{"compound": "calcite BLuO3", "method": "r2SCAN, of the electrons alone, at long wavelengths", "n": 1.809, "n_max − n_min": 0.082}
{"compound": "KAgS", "space_group": "P4/nmm", "method": "r2SCAN+rVV10", "S-p weight at the VB edge [%]": 74, "fraction of silver d states at the valence band edge [%]": 23}
{"compound": "kalininite (Cr2S4Zn)", "system": "double counting: following, kelvin: 600", "method": "PBEsol+DMFT at 600 K", "magnetic-ion contribution to the states at the poorer edge of that gap [%]": 62}
{"compound": "monoclinic Br3CrTl", "space_group": "C2/c", "method": "r2SCAN", "cell volume per atom [Å^3/atom]": 30}
{"compound": "hexagonal LaPPt", "space_group": "P6_3/mmc", "system": "spin-restricted", "method": "r2SCAN", "formation energy per atom [eV per atom]": -1.6}
{"compound": "orthorhombic F7RhZn", "space_group": "Imma", "method": "r2SCAN", "formation energy per atom [eV per atom]": -1.9}
{"compound": "monoclinic CoSi2Zr2", "space_group": "C2/m", "method": "r2SCAN", "maximum local moment m_max [μ_B]": 0.92, "saturation magnetization [T]": 0.00, "magnitude of the spin polarisation P at the Fermi energy [%]": 0.0, "energy gain of the FM state over the most stable alternative spin configuration [meV per magnetic atom]": -11}
{"compound": "tetragonal CaMnSi", "space_group": "P4/nmm", "method": "HSE06", "calculated minimum vertical gap between the valence and conduction bands [eV]": 0.44}
{"compound": "hexagonal Cs2F6GaNa", "method": "r2SCAN", "ρ [g cm⁻³]": 4.65, "energy relative to competing phases [meV per atom]": -41, "atomisation energy per atom [eV per atom]": 4.13}
{"compound": "orthorhombic CaMn2O6Y", "space_group": "Pmc2_1", "method": "r2SCAN+U", "ρ [g cm⁻³]": 5.14, "energy relative to competing phases [meV per atom]": -1, "D(EF) [per eV per atom]": 0.15}
{"compound": "monoclinic CaNi3O6", "space_group": "C2/m", "system": "compare: mixture", "method": "PBEsol against the same mixture", "PBEsol decomposition energy ΔE_decomp (compound minus competing-phase mixture) [meV per atom]": -2}
{"compound": "rhombohedral BiHf2O6Rb", "space_group": "R3", "method": "HSEsol", "calculated minimum vertical gap between the valence and conduction bands [eV]": 5.09, "energy relative to competing phases [meV per atom]": 28}
{"compound": "imiterite (Ag2HgS2)", "space_group": "P2_1/c", "method": "PBE", "calculated minimum vertical gap between the valence and conduction bands [eV]": 0.44}
{"compound": "hexagonal BNi4Y", "space_group": "P6/mmm", "method": "PBE", "magnetic moment per atom [μB/atom]": 0.0}
{"compound": "monoclinic CsCuLa2Se6", "space_group": "C2/c", "method": "r2SCAN+rVV10", "calculated energy gap [eV]": 0.7}
{"compound": "tetragonal O3W", "space_group": "P4/nmm", "method": "r2SCAN+rVV10", "ρ [g cm⁻³]": 6.96, "energy relative to competing phases [meV per atom]": 18, "atomisation energy per atom [eV per atom]": 6.55, "measured": "O3W (P21/c): density = 7.16 g/cm³, cohesive energy = 2439.8 kJ/mol, or 6.3217 eV per atom (enthalpy of atomisation at 298.15 K)"}
{"compound": "La2Rh5B4", "space_group": "Fmmm", "method": "r2SCAN", "magnetic moment per atom [μB/atom]": 0.0}
{"compound": "tetragonal F4Pb", "space_group": "I4/mmm", "method": "r2SCAN", "magnetic moment per atom [μB/atom]": 0.0}
{"compound": "rhombohedral B4MoSc", "space_group": "R-3m", "method": "r2SCAN", "ρ [g cm⁻³]": 5.37, "energy relative to competing phases [meV per atom]": 73, "atomisation energy per atom [eV per atom]": 6.44, "D(EF) [per eV per atom]": 0.20}
{"compound": "tetragonal BH4Na", "space_group": "P4_2/nmc", "method": "r2SCAN+rVV10", "cell volume per atom [Å^3/atom]": 9}
{"compound": "cubic Cr4InLiO8", "space_group": "F-43m", "method": "r2SCAN+U", "calculated energy gap [eV]": 2.7}
{"compound": "monoclinic La3O3Sb", "space_group": "C2/m", "method": "r2SCANh", "calculated minimum vertical gap between the valence and conduction bands [eV]": 1.57, "calculated band gap including spin-orbit coupling [eV]": 1.41, "ρ [g cm⁻³]": 6.28, "energy relative to competing phases [meV per atom]": -11}
{"compound": "orthorhombic GeNiV", "space_group": "Pnma", "method": "r2SCAN", "cell volume per atom [Å^3/atom]": 13}
{"compound": "tetragonal Br2Ca3Co2O5", "space_group": "I4/mmm", "method": "r2SCAN+rVV10", "calculated minimum vertical gap between the valence and conduction bands [eV]": 0.41}